Relaxed structures from a DFT study of these cases:
- an O vacancy with added H near the interface of SiO2 on relaxed Si0.25Ge0.75(001)
- an O vacancy near the interface of SiO2 on relaxed Si0.25Ge0.75(001)

They can include metastable forms and reference structures, such as a clean host or a free molecule. Learned potentials proposed many of the starting structures, and made any amorphous part.

A periodic cell (Ge70H5O71Si66, charge -1), relaxed in r2SCAN:
212
Lattice="11.2212 0 0 0 11.2212 0 0.0683 0.5976 30.4881" pbc="T T T"
O 10.619 5.533 0.102
O 11.161 0.332 0.349
O 3.591 11.151 0.416
Ge 6.699 1.182 0.49
Ge 1.698 7.43 0.486
O 5.38 9.318 0.461
Si 4.814 4.834 0.708
Si 6.69 6.406 0.725
Si 0.987 1.508 0.809
Si 10.105 10.391 0.83
Si 9.637 4.497 0.878
Si 5.897 8.39 1.718
Si 2.787 0.395 1.805
Ge 5.697 2.949 1.916
Ge 2.932 5.823 1.875
Ge 8.365 0.2 2.034
Ge 0.126 8.658 1.955
Ge 11.055 3.045 2.107
Ge 8.331 5.77 2.312
Ge 4.203 1.613 3.319
Ge 1.475 4.412 3.325
Ge 4.326 7.273 3.288
Ge 7.071 9.829 3.322
Ge 1.613 10.039 3.305
Ge 9.891 7.281 3.414
Ge 9.735 1.6 3.525
Ge 7.042 4.202 3.579
Ge 0.07 0.142 4.746
Ge 5.616 0.097 4.687
Si 2.856 3.013 4.747
Si 2.943 8.634 4.742
Ge 0.06 5.795 4.773
Ge 5.602 5.752 4.791
Si 8.508 8.619 4.82
Si 8.464 2.951 4.987
Ge 1.472 1.601 6.132
Ge 1.505 7.23 6.121
Ge 7.101 7.172 6.144
Ge 7.027 1.496 6.19
Si 4.206 4.367 6.17
Si 9.894 4.388 6.197
Si 4.263 9.98 6.153
Si 9.889 9.984 6.169
Ge 2.883 0.163 7.546
Ge 5.67 8.599 7.535
Ge 0.064 2.991 7.565
Ge 5.621 2.966 7.555
Ge 2.855 5.778 7.562
Ge 8.502 5.768 7.58
Ge 0.064 8.6 7.561
Ge 8.498 11.351 7.579
Ge 4.245 1.578 9.017
Ge 9.882 1.58 8.989
Ge 7.092 4.335 8.985
Ge 1.476 4.362 9.005
Ge 4.265 7.199 8.973
Ge 9.879 7.194 9.01
Ge 1.495 9.975 9.001
Ge 7.092 9.951 8.998
Si 2.883 2.997 10.398
Si 8.511 2.968 10.383
Ge 0.047 5.743 10.416
Ge 5.657 5.758 10.374
Si 2.905 8.588 10.392
Si 8.475 8.582 10.39
Ge 0.067 11.38 10.409
Ge 5.681 11.373 10.409
Si 9.852 9.957 11.724
Ge 1.51 1.607 11.8
Ge 7.131 1.59 11.792
Si 9.863 4.329 11.779
Si 4.261 4.369 11.757
Ge 1.522 7.153 11.772
Ge 7.071 7.183 11.777
Si 4.286 9.956 11.769
Ge 5.694 3.049 13.146
Ge 8.459 5.719 13.147
Ge 11.232 8.548 13.069
Ge 0.073 3.009 13.212
Ge 2.922 5.725 13.225
Ge 5.635 8.571 13.216
Ge 8.529 11.339 13.18
Ge 2.955 11.383 13.162
Ge 1.448 9.936 14.424
Ge 9.89 7.098 14.523
Ge 4.393 1.606 14.587
Ge 9.89 1.58 14.605
Ge 7.138 9.91 14.612
Ge 1.521 4.344 14.706
Ge 7.033 4.434 14.673
Ge 4.249 7.166 14.712
Si 8.479 2.998 15.927
Si 8.556 8.484 15.947
Si 2.715 8.576 15.942
Ge 0.135 11.344 15.937
Ge 5.815 11.381 16.022
Si 2.948 2.887 16.051
Ge 0.078 5.816 16.068
Ge 5.722 5.9 16.238
Ge 3.814 10.375 17.026
Si 2.086 0.872 17.109
Si 10.348 9.516 17.087
Si 0.846 7.817 17.241
Si 7.252 1.612 17.356
Si 4.304 4.327 17.425
Ge 9.862 4.307 17.376
Si 7.351 7.235 17.592
H 10.844 3.264 17.95
O 8.439 0.932 18.303
H 7.295 4.62 18.325
O 3.258 5.134 18.463
O 6.627 8.45 18.504
H 4.013 10.026 18.497
Si 5.591 2.716 18.605
O 9.932 9.974 18.622
O 1.891 0.828 18.768
Si 8.473 5.543 18.926
O 0.938 7.636 18.886
O 4.401 1.606 18.956
Si 9.037 11.095 19.368
O 9.767 6.548 19.544
O 0.784 5.154 19.561
Si 2.965 1.619 19.695
Si 2.309 4.667 19.701
O 2.331 3.08 19.816
Si 0.109 6.611 19.857
Si 6.718 9.133 19.963
O 7.755 10.367 20.046
O 6.183 3.077 20.078
O 9.985 0.619 20.477
O 8.025 5.026 20.476
O 5.26 9.678 20.47
Si 6.676 4.314 20.985
O 5.465 5.396 21.003
O 7.176 7.999 21.042
O 2.842 5.22 21.119
O 3.173 1.044 21.18
O 3.939 7.542 21.24
O 0.449 7.047 21.391
Si 4.133 5.995 21.658
Si 4.428 9.007 21.698
Si 10.55 11.462 21.954
O 3.144 9.864 22.157
O 10.025 9.952 22.178
O 0.94 11.445 22.194
O 6.887 3.626 22.434
Si 2.554 11.365 22.353
Si 6.91 7.985 22.635
O 5.51 8.783 22.914
Si 0.411 6.831 22.978
O 9.902 1.236 23.052
O 6.85 6.468 23.176
O 4.162 5.827 23.272
O 10.958 5.415 23.369
O 8.099 8.689 23.43
Si 9.637 9.115 23.49
O 1.856 6.951 23.7
O 10.684 7.929 23.674
O 3.082 0.653 23.801
Si 6.548 3.086 23.902
O 5.159 2.27 24.022
O 7.67 2 24.325
Si 9.28 1.936 24.366
Si 3.14 6.308 24.429
O 9.806 3.435 24.454
Si 10.091 4.986 24.658
Si 7.13 5.92 24.676
Si 4.067 1.407 24.843
O 9.708 10.021 24.79
O 6.53 4.419 24.852
O 8.732 5.841 24.862
O 2.76 5.024 25.326
O 3.859 7.403 25.385
O 9.722 1.178 25.73
O 3.167 2.45 25.684
O 6.465 6.996 25.707
O 4.76 11.616 25.928
O 10.963 5.183 26.002
Si 10.205 10.888 26.007
O 0.602 10.817 26.125
Si 3.194 3.895 26.384
Si 5.111 7.605 26.396
O 5.162 9.172 26.826
O 4.631 4.202 27.058
Si 4.5 10.616 27.191
O 9.574 10.259 27.362
O 2.894 10.498 27.376
Si 1.405 11.067 27.51
O 2.165 3.872 27.607
Si 10.728 5.126 27.587
O 1.283 1.414 27.833
O 4.917 6.733 27.753
O 9.227 5.641 27.94
O 10.927 3.61 28.171
Si 5.209 5.195 28.189
O 6.785 4.831 28.298
O 0.59 6.14 28.255
Si 1.16 2.91 28.397
O 5.059 11.17 28.632
Si 10.299 9.757 28.713
O 0.636 10.24 28.675
O 10.34 8.165 28.931
Si 8.059 5.482 29.042
Si 0.202 7.09 29.515
O 4.522 4.987 29.64
H 7.464 2.326 29.737
O 7.533 6.88 29.723
O 9.495 10.422 29.941
O 1.568 2.884 29.954
O 8.652 4.516 30.225
Si 5.116 11.354 30.269
H 2.766 9.047 30.43

A periodic cell (Ge70H5O71Si66, net moment 1 μB), relaxed in r2SCAN:
212
Lattice="11.2212 0 0 0 11.2212 0 0.0683 0.5976 30.4881" pbc="T T T"
O 10.628 5.511 0.136
O 11.178 0.368 0.32
O 3.57 11.133 0.42
Ge 6.679 1.168 0.49
Ge 1.71 7.415 0.513
O 5.362 9.3 0.457
Si 4.812 4.817 0.706
Si 6.691 6.386 0.729
Si 10.117 10.412 0.758
Si 0.984 1.539 0.85
Si 9.639 4.475 0.906
Si 5.878 8.368 1.71
Si 2.769 0.378 1.809
Ge 5.676 2.925 1.915
Ge 2.922 5.788 1.881
Ge 0.101 8.658 1.924
Ge 8.359 0.169 1.999
Ge 11.021 3.022 2.165
Ge 8.314 5.744 2.325
Ge 4.185 1.587 3.32
Ge 1.458 4.39 3.341
Ge 4.306 7.242 3.285
Ge 7.06 9.805 3.303
Ge 1.581 10.018 3.296
Ge 9.873 7.269 3.4
Ge 9.691 1.555 3.535
Ge 7.016 4.17 3.576
Ge 0.032 0.1 4.744
Si 2.826 2.973 4.75
Si 2.905 8.598 4.727
Ge 5.592 11.281 4.676
Ge 5.567 5.71 4.781
Ge 0.028 5.773 4.769
Si 8.476 8.584 4.812
Si 8.419 2.908 4.989
Ge 1.433 1.558 6.124
Ge 7.061 7.123 6.125
Ge 1.471 7.199 6.118
Si 4.227 9.937 6.137
Ge 6.985 1.454 6.191
Si 4.172 4.326 6.164
Si 9.853 4.35 6.185
Si 9.851 9.942 6.166
Ge 11.235 2.941 7.548
Ge 2.811 5.73 7.547
Ge 5.62 8.536 7.513
Ge 2.835 11.329 7.533
Ge 5.57 2.914 7.551
Ge 8.447 5.718 7.569
Ge 0.017 8.553 7.556
Ge 8.452 11.301 7.571
Ge 4.192 1.519 9.002
Ge 9.833 1.528 8.979
Ge 1.426 4.31 8.978
Ge 7.037 4.279 8.977
Ge 4.211 7.144 8.964
Ge 9.819 7.146 8.992
Ge 1.444 9.925 8.997
Ge 7.044 9.88 8.965
Si 2.815 2.934 10.373
Si 8.447 2.899 10.372
Ge 5.595 5.698 10.367
Ge 11.198 5.676 10.376
Si 2.835 8.518 10.385
Si 8.422 8.534 10.38
Ge 5.618 11.277 10.364
Ge 11.227 11.323 10.408
Ge 7.073 1.465 11.741
Si 4.182 4.298 11.734
Si 9.805 4.268 11.748
Ge 1.415 7.09 11.745
Si 4.223 9.884 11.749
Si 9.79 9.905 11.738
Ge 1.447 1.552 11.79
Ge 7.017 7.13 11.756
Ge 5.603 2.895 13.048
Ge 8.421 5.67 13.109
Ge 11.151 8.483 13.087
Ge 2.883 11.304 13.136
Ge 11.208 2.942 13.197
Ge 2.793 5.638 13.181
Ge 5.581 8.509 13.197
Ge 8.465 11.276 13.209
Ge 1.379 9.881 14.427
Ge 6.994 4.263 14.487
Ge 4.319 1.507 14.561
Ge 9.841 1.527 14.643
Ge 9.808 7.034 14.561
Ge 4.121 7.103 14.606
Ge 7.066 9.835 14.638
Ge 1.409 4.266 14.709
Si 8.392 2.971 15.922
Ge 5.479 5.55 15.86
Si 2.672 8.524 15.922
Si 2.8 2.726 15.994
Si 8.482 8.422 16.003
Ge 0.071 11.264 15.979
Ge 5.752 11.32 16.037
Ge 11.24 5.788 16.114
Ge 3.774 10.286 17.065
Si 2.022 0.761 17.16
Si 4.191 4.137 17.247
Si 10.268 9.472 17.157
Si 0.833 7.808 17.262
Si 7.226 1.55 17.356
Ge 9.679 4.369 17.401
H 6.069 6.823 17.586
Si 7.357 7.522 17.904
H 10.543 3.357 18.176
O 8.487 0.958 18.27
O 3.286 5.068 18.309
Si 5.508 2.638 18.521
H 3.991 9.893 18.527
O 6.886 8.883 18.718
O 9.818 9.943 18.689
O 1.874 0.801 18.825
O 1.081 7.672 18.904
O 4.414 1.512 19.02
Si 8.691 5.874 19.05
Si 9.091 11.202 19.413
O 0.879 5.163 19.505
Si 2.409 4.662 19.613
Si 2.961 1.59 19.735
O 9.961 6.676 19.705
O 2.401 3.085 19.796
O 6.034 3.373 19.867
Si 0.339 6.639 19.913
Si 6.822 9.475 20.21
O 7.991 5.063 20.295
O 7.81 10.741 20.304
O 10.157 0.698 20.422
O 5.319 9.908 20.665
Si 6.616 4.455 20.892
O 2.999 5.294 20.965
O 5.574 5.672 21.04
O 3.151 1.077 21.239
O 3.967 7.708 21.229
O 7.31 8.303 21.229
O 0.719 6.951 21.446
Si 4.164 6.16 21.629
Si 4.45 9.132 21.809
Si 10.573 11.499 21.94
O 10.03 9.982 22.113
O 6.798 3.672 22.288
O 3.132 9.922 22.265
O 0.936 11.49 22.281
Si 2.542 11.422 22.439
Si 6.973 8.202 22.812
O 9.835 1.258 22.987
Si 0.414 6.755 23.014
O 5.498 8.862 23.045
O 4.086 5.965 23.232
O 7.01 6.649 23.227
O 11.03 5.304 23.403
O 10.429 7.735 23.398
Si 9.696 9.146 23.449
O 8.098 9.001 23.647
Si 6.49 3.177 23.795
O 3.068 0.72 23.872
O 1.764 7.026 23.875
O 5.127 2.333 23.985
O 7.649 2.144 24.206
Si 9.23 1.913 24.33
Si 3.122 6.371 24.474
O 9.934 3.321 24.592
O 6.453 4.519 24.715
Si 10.157 4.897 24.708
Si 7.186 5.965 24.686
O 10.293 9.893 24.712
Si 4.09 1.466 24.88
O 8.766 5.709 24.887
O 2.79 5.044 25.323
O 3.905 7.42 25.425
O 9.465 0.972 25.619
O 3.204 2.492 25.749
O 6.528 7.02 25.742
O 4.816 11.667 25.932
O 11.023 5.191 26.033
Si 10.299 10.865 25.963
O 0.637 11.197 26.21
Si 3.239 3.95 26.416
Si 5.168 7.635 26.425
O 5.222 9.211 26.813
O 4.694 4.277 27.027
Si 4.536 10.644 27.18
O 9.673 10.114 27.254
O 2.928 10.501 27.322
Si 10.782 5.105 27.619
Si 1.488 11.162 27.579
O 2.255 3.944 27.677
O 4.986 6.781 27.794
O 9.277 5.608 27.967
O 1.55 1.453 28.097
O 11.013 3.581 28.171
Si 5.259 5.229 28.197
O 6.825 4.832 28.301
O 0.629 6.123 28.3
Si 1.275 2.98 28.501
O 0.686 10.234 28.639
O 5.06 11.184 28.638
Si 10.357 9.729 28.665
O 10.379 8.154 28.97
Si 8.098 5.464 29.061
O 4.547 4.987 29.629
Si 0.226 7.067 29.557
H 7.428 2.321 29.733
O 7.564 6.86 29.743
O 9.536 10.471 29.841
O 1.578 3.051 30.081
O 8.672 4.487 30.242
Si 5.1 11.343 30.276
H 2.783 9.026 30.457

A periodic cell (Ge70H5O71Si66, net moment 1 μB), relaxed in r2SCAN:
212
Lattice="11.2212 0 0 0 11.2212 0 0.0683 0.5976 30.4881" pbc="T T T"
O 10.604 5.537 0.087
O 11.155 0.329 0.352
O 3.586 11.144 0.427
Ge 6.692 1.182 0.491
Ge 1.688 7.426 0.469
O 5.378 9.313 0.463
Si 4.807 4.825 0.714
Si 6.686 6.396 0.719
Si 0.983 1.501 0.82
Si 10.1 10.388 0.832
Si 9.638 4.496 0.877
Si 5.896 8.384 1.715
Si 2.782 0.39 1.814
Ge 5.694 2.946 1.923
Ge 2.923 5.826 1.867
Ge 0.125 8.655 1.949
Ge 8.36 0.203 2.032
Ge 11.055 3.047 2.109
Ge 8.329 5.768 2.309
Ge 4.199 1.613 3.321
Ge 1.472 4.416 3.323
Ge 4.319 7.272 3.283
Ge 7.068 9.831 3.317
Ge 1.608 10.034 3.307
Ge 9.889 7.282 3.407
Ge 9.728 1.604 3.523
Ge 7.04 4.204 3.58
Ge 0.065 0.145 4.74
Ge 5.612 0.097 4.684
Si 2.853 3.017 4.744
Si 2.941 8.633 4.742
Ge 0.054 5.798 4.769
Ge 5.598 5.755 4.786
Si 8.509 8.626 4.809
Si 8.46 2.955 4.989
Ge 1.468 1.605 6.124
Ge 1.5 7.232 6.118
Ge 7.102 7.182 6.129
Ge 7.021 1.498 6.186
Si 4.201 4.37 6.165
Si 9.889 4.395 6.197
Si 4.26 9.984 6.152
Si 9.885 9.988 6.164
Ge 2.878 0.17 7.54
Ge 5.614 2.969 7.55
Ge 5.675 8.605 7.524
Ge 0.062 2.997 7.557
Ge 2.85 5.781 7.555
Ge 8.495 5.784 7.573
Ge 0.06 8.605 7.555
Ge 8.494 11.355 7.571
Ge 4.236 1.585 9.015
Ge 9.874 1.59 8.976
Ge 1.471 4.366 8.999
Ge 7.078 4.353 8.967
Ge 4.27 7.204 8.952
Ge 9.877 7.205 9.01
Ge 1.489 9.983 8.992
Ge 7.089 9.959 8.992
Si 2.872 3.004 10.4
Si 8.504 2.996 10.353
Ge 0.048 5.751 10.413
Ge 5.638 5.761 10.37
Si 2.916 8.595 10.364
Si 8.47 8.595 10.389
Ge 0.057 11.391 10.398
Ge 5.678 11.381 10.401
Ge 1.55 7.161 11.746
Si 9.847 9.974 11.724
Ge 1.492 1.615 11.796
Ge 7.124 1.63 11.757
Si 9.847 4.341 11.765
Si 4.239 4.378 11.768
Ge 7.064 7.182 11.762
Si 4.281 9.959 11.756
Ge 0.044 8.559 13.023
Ge 5.677 3.052 13.135
Ge 8.452 5.731 13.143
Ge 2.942 11.384 13.143
Ge 8.518 11.39 13.147
Ge 0.042 3.02 13.205
Ge 5.625 8.559 13.197
Ge 2.895 5.725 13.252
Ge 1.444 9.945 14.412
Ge 9.924 7.121 14.463
Ge 7.105 9.964 14.533
Ge 4.367 1.61 14.571
Ge 9.874 1.601 14.622
Ge 1.454 4.349 14.733
Ge 7.021 4.432 14.662
Ge 4.234 7.182 14.725
Si 8.719 8.707 15.716
Si 2.7 8.587 15.943
Ge 0.152 11.374 15.925
Si 2.887 2.857 16.035
Si 8.418 2.991 15.954
Ge 5.778 11.365 15.995
Ge 11.233 5.844 16.117
Ge 5.621 5.797 16.242
H 8.095 7.464 16.823
Ge 3.801 10.37 17.041
Si 2.078 0.862 17.12
Si 10.389 9.566 17.073
Si 7.2 1.559 17.349
Si 0.844 7.843 17.252
Si 4.214 4.254 17.411
Ge 9.748 4.327 17.437
Si 7.06 6.897 17.896
H 10.712 3.323 18.096
O 8.403 0.92 18.303
O 3.214 5.082 18.475
H 4.027 10.021 18.509
Si 5.512 2.647 18.577
O 6.559 8.326 18.582
O 9.897 9.954 18.601
O 1.845 0.8 18.775
O 0.976 7.703 18.907
O 4.342 1.589 19.045
Si 8.645 5.663 19.15
Si 9.005 11.069 19.356
O 0.785 5.221 19.63
Si 2.878 1.597 19.737
Si 2.286 4.642 19.735
O 9.829 6.679 19.676
O 2.221 3.055 19.83
O 6.224 3.146 19.946
Si 0.21 6.71 19.936
Si 6.687 9.094 20.006
O 7.712 10.331 20.003
O 9.954 0.577 20.471
O 8.059 4.921 20.493
O 5.24 9.651 20.514
Si 6.658 4.277 20.996
O 5.493 5.4 21.021
O 2.881 5.158 21.138
O 7.191 7.994 21.099
O 3.083 1.028 21.219
O 3.929 7.512 21.265
O 0.531 7.141 21.458
Si 4.144 5.97 21.69
Si 4.405 8.978 21.742
Si 10.502 11.417 21.957
O 3.122 9.835 22.187
O 9.932 9.921 22.179
O 0.888 11.359 22.223
O 6.829 3.533 22.407
Si 2.502 11.324 22.395
Si 6.901 7.963 22.693
O 9.869 1.219 23.031
Si 0.436 6.885 23.047
O 5.492 8.751 22.952
O 6.843 6.433 23.192
O 4.164 5.805 23.298
O 10.958 5.467 23.375
O 8.084 8.643 23.515
Si 9.608 9.123 23.536
O 10.706 7.981 23.734
O 3.041 0.625 23.831
O 1.879 6.973 23.759
Si 6.528 3.037 23.911
O 5.14 2.225 24.029
Si 9.278 1.937 24.35
O 7.665 1.972 24.334
O 9.785 3.446 24.35
Si 3.155 6.294 24.471
Si 10.09 4.979 24.649
Si 7.13 5.889 24.697
O 6.532 4.383 24.834
O 9.679 10.085 24.792
Si 4.044 1.376 24.865
O 8.732 5.827 24.872
O 2.755 5.005 25.342
O 3.881 7.382 25.419
O 9.764 1.228 25.724
O 3.161 2.434 25.699
O 6.471 6.961 25.73
O 4.746 11.585 25.936
O 10.956 5.116 25.999
Si 10.211 10.926 26.018
O 0.605 10.819 26.13
Si 3.194 3.878 26.403
Si 5.129 7.585 26.434
O 5.18 9.154 26.851
O 4.636 4.193 27.059
Si 4.498 10.592 27.209
O 9.571 10.299 27.368
O 2.892 10.46 27.385
Si 1.411 11.051 27.521
O 2.171 3.862 27.628
Si 10.723 5.093 27.59
O 1.308 1.399 27.848
O 4.932 6.715 27.788
O 9.221 5.608 27.934
O 10.932 3.585 28.187
Si 5.212 5.169 28.207
O 0.576 6.129 28.239
O 6.785 4.798 28.309
Si 1.168 2.893 28.415
O 5.051 11.167 28.641
Si 10.29 9.759 28.711
O 0.629 10.232 28.681
O 10.328 8.163 28.898
Si 8.059 5.458 29.046
Si 0.187 7.087 29.493
H 7.451 2.326 29.736
O 4.518 4.955 29.652
O 7.531 6.859 29.719
O 9.489 10.409 29.948
O 1.576 2.875 29.97
O 8.654 4.5 30.233
Si 5.111 11.351 30.278
H 2.76 9.042 30.418

A periodic cell (Ge70H5O71Si66, net moment 1 μB), relaxed in r2SCAN:
212
Lattice="11.2212 0 0 0 11.2212 0 0.0683 0.5976 30.4881" pbc="T T T"
O 10.58 5.558 0.091
O 11.156 0.328 0.352
O 5.383 9.306 0.447
O 3.584 11.132 0.436
Ge 6.687 1.182 0.498
Ge 1.679 7.422 0.473
Si 4.804 4.815 0.715
Si 6.689 6.385 0.717
Si 0.985 1.493 0.837
Si 10.1 10.383 0.824
Si 9.642 4.495 0.888
Si 5.89 8.376 1.705
Si 2.778 0.375 1.822
Ge 5.684 2.939 1.93
Ge 2.914 5.816 1.862
Ge 8.356 0.194 2.024
Ge 0.113 8.648 1.951
Ge 11.053 3.042 2.117
Ge 8.319 5.756 2.317
Ge 4.188 1.605 3.326
Ge 1.466 4.412 3.327
Ge 4.307 7.266 3.273
Ge 7.057 9.825 3.309
Ge 1.595 10.023 3.309
Ge 9.873 7.276 3.411
Ge 9.715 1.597 3.52
Ge 7.025 4.195 3.584
Ge 0.047 0.135 4.737
Si 2.838 3.008 4.747
Si 2.925 8.62 4.738
Ge 5.6 11.307 4.682
Ge 5.577 5.747 4.78
Ge 0.04 5.79 4.769
Si 8.487 8.617 4.811
Si 8.443 2.942 4.988
Ge 1.446 1.596 6.12
Ge 1.482 7.224 6.117
Ge 7.072 7.172 6.126
Si 4.241 9.972 6.145
Ge 7.003 1.488 6.186
Si 4.184 4.364 6.164
Si 9.87 4.384 6.192
Si 9.864 9.981 6.16
Ge 2.855 0.157 7.529
Ge 5.593 2.959 7.546
Ge 5.642 8.591 7.525
Ge 0.037 2.984 7.555
Ge 2.828 5.772 7.554
Ge 8.467 5.771 7.561
Ge 0.036 8.597 7.55
Ge 8.472 11.344 7.572
Ge 4.207 1.572 9.001
Ge 9.85 1.578 8.978
Ge 7.055 4.344 8.963
Ge 1.446 4.355 8.992
Ge 4.231 7.197 8.963
Ge 9.84 7.195 8.993
Ge 7.061 9.944 8.984
Ge 1.464 9.976 8.985
Si 2.845 2.987 10.388
Si 8.475 2.982 10.353
Ge 11.225 5.736 10.387
Ge 5.613 5.753 10.365
Si 2.864 8.586 10.377
Si 8.439 8.582 10.381
Ge 0.037 11.379 10.396
Ge 5.641 11.363 10.385
Ge 7.082 1.609 11.738
Si 4.209 4.363 11.749
Ge 1.462 7.153 11.74
Si 9.817 9.964 11.71
Ge 1.467 1.608 11.797
Si 9.828 4.328 11.759
Ge 7.03 7.18 11.761
Si 4.242 9.954 11.752
Ge 5.648 3.035 13.125
Ge 8.428 5.716 13.123
Ge 11.185 8.541 13.059
Ge 2.913 11.379 13.15
Ge 8.495 11.395 13.116
Ge 11.241 3.013 13.209
Ge 2.832 5.711 13.193
Ge 5.587 8.563 13.193
Ge 1.404 9.929 14.404
Ge 9.833 7.094 14.523
Ge 7.102 9.969 14.509
Ge 4.337 1.613 14.579
Ge 9.839 1.591 14.608
Ge 7.017 4.409 14.633
Ge 1.439 4.354 14.724
Ge 4.166 7.141 14.652
Si 2.669 8.561 15.919
Si 8.509 8.571 15.86
Ge 0.086 11.337 15.911
Si 2.867 2.871 16.047
Si 8.409 2.984 15.964
Ge 5.767 11.364 15.988
Ge 5.626 5.826 16.139
Ge 11.218 5.834 16.123
Ge 3.782 10.343 17.012
Si 2.03 0.837 17.104
Si 6.657 7.825 17.082
Si 10.3 9.522 17.071
Si 0.802 7.848 17.247
Si 7.215 1.543 17.369
Ge 9.887 4.193 17.429
Si 4.295 4.255 17.392
H 10.976 3.123 17.699
O 8.439 0.909 18.3
O 3.426 5.101 18.544
H 4.005 9.979 18.48
Si 5.505 2.597 18.579
O 9.903 9.934 18.619
O 6.708 8.229 18.669
O 1.807 0.783 18.762
O 4.318 1.506 18.919
O 0.918 7.778 18.912
Si 9.027 11.064 19.368
O 0.994 5.285 19.567
Si 2.888 1.565 19.683
Si 2.447 4.633 19.749
Si 9.405 4.863 19.708
O 2.297 3.051 19.757
O 9.966 6.41 19.858
Si 0.337 6.712 19.979
Si 6.759 9.06 20.048
O 7.727 10.347 20.019
O 5.971 3.098 20.054
O 7.874 4.872 20.236
O 9.988 0.587 20.461
O 5.278 9.577 20.506
H 10.15 3.944 20.597
Si 6.586 4.259 20.976
O 5.525 5.46 21.104
O 3.11 1.026 21.174
O 2.958 5.071 21.21
O 7.283 8.024 21.176
O 3.886 7.501 21.318
O 0.702 7.147 21.49
Si 4.16 5.974 21.764
Si 4.426 8.961 21.75
Si 10.537 11.426 21.948
O 3.164 9.855 22.182
O 9.935 9.941 22.171
O 0.923 11.356 22.207
O 6.891 3.558 22.395
Si 2.54 11.341 22.373
Si 6.936 7.99 22.749
O 9.923 1.242 23.017
O 5.503 8.745 22.97
Si 0.498 6.915 23.075
O 6.891 6.461 23.244
O 11.026 5.492 23.397
O 4.18 5.834 23.371
Si 9.626 9.153 23.538
O 8.092 8.704 23.591
O 10.707 7.991 23.696
O 3.08 0.667 23.801
O 1.906 7.041 23.849
Si 6.582 3.05 23.899
O 5.188 2.245 24.028
O 7.711 1.97 24.312
Si 9.324 1.958 24.332
O 9.806 3.475 24.311
Si 3.176 6.332 24.541
Si 10.138 4.992 24.656
Si 7.184 5.897 24.735
O 6.602 4.383 24.841
O 9.77 10.125 24.777
Si 4.078 1.402 24.853
O 8.79 5.852 24.899
O 2.742 5.039 25.389
O 3.922 7.4 25.491
O 9.821 1.266 25.713
O 3.196 2.465 25.685
O 6.517 6.952 25.783
O 4.756 11.596 25.93
O 10.993 5.082 26.016
Si 10.271 10.965 26.014
O 0.661 10.855 26.141
Si 3.216 3.896 26.416
Si 5.186 7.599 26.485
O 5.249 9.176 26.874
O 4.664 4.234 27.045
Si 4.533 10.603 27.211
O 9.615 10.329 27.353
O 2.931 10.432 27.393
Si 1.46 11.046 27.54
Si 10.748 5.064 27.605
O 2.219 3.853 27.66
O 4.986 6.739 27.845
O 1.386 1.389 27.889
O 9.242 5.574 27.943
O 10.97 3.558 28.198
Si 5.237 5.176 28.221
O 6.803 4.779 28.324
O 0.591 6.106 28.26
Si 1.214 2.885 28.442
O 5.067 11.198 28.642
Si 10.316 9.763 28.696
O 0.66 10.224 28.684
O 10.345 8.162 28.862
Si 8.079 5.438 29.056
Si 0.185 7.086 29.492
H 7.438 2.329 29.739
O 4.525 4.936 29.653
O 7.551 6.842 29.726
O 9.506 10.402 29.933
O 1.598 2.881 30.003
O 8.668 4.481 30.245
Si 5.113 11.354 30.282
H 2.754 9.038 30.43
